{"compound": "SnGeSi2O8", "space_group": "C2", "system": "-2% uniaxial strain along [100]", "method": "SevenNet-l3i5 (machine-learned potential)", "energy relative to the unstrained cell [meV/atom]": 0.625, "uniaxial stress, positive in tension [GPa]": -0.605}
{"compound": "Hf2 Mg1 O5", "space_group": "Cmcm", "system": "biaxially strained by -1% in the (010) plane", "method": "PBEsol", "energy relative to the unstrained cell [meV/atom]": 2.434, "mean in-plane stress, positive in tension [GPa]": -2.779}
{"compound": "cubic BaTiO3", "space_group": "Pm-3m", "system": "-0.8% uniaxial strain along [110]", "method": "rigid-ion Morse (force field)", "energy relative to the unstrained cell [meV/atom]": 0.606, "uniaxial stress, positive in tension [GPa]": -1.902}
{"compound": "Ag1 Li2 Sb1", "space_group": "Cmcm", "system": "under biaxial strain of +2.4% in the (001) plane, other dimensions fixed", "method": "LDA", "energy relative to the unstrained cell [meV/atom]": 5.491, "mean in-plane stress, positive in tension [GPa]": 1.825}
{"compound": "Al3 Cu2 Pt1", "space_group": "P4/mmm", "system": "+1.12% shear, axes [001] and [100]", "method": "MACE-MPA-0 (machine-learned potential)", "energy relative to the unstrained cell [meV/atom]": 0.416, "shear stress [GPa]": 0.867}
{"compound": "monoclinic zirconia", "system": "biaxially strained by -1.5% in the (010) plane", "method": "PET-OMat-S (machine-learned potential)", "energy relative to the unstrained cell [meV/atom]": 3.747, "mean in-plane stress, positive in tension [GPa]": -3.072}
{"compound": "ordered RuGe0.5Si0.5", "space_group": "P21", "system": "[100] axis strained uniaxially by +3%", "method": "PBEsol", "energy relative to the unstrained cell [meV/atom]": 5.935, "uniaxial stress, positive in tension [GPa]": 4.668}
{"compound": "AgAuF4 (silver tetrafluoroaurate)", "space_group": "I4/mcm", "system": "under biaxial strain of +2% in the (001) plane, other dimensions fixed", "method": "PET-OMat-S+D3(BJ) (machine-learned potential)", "energy relative to the unstrained cell [meV/atom]": 3.216, "mean in-plane stress, positive in tension [GPa]": 1.576}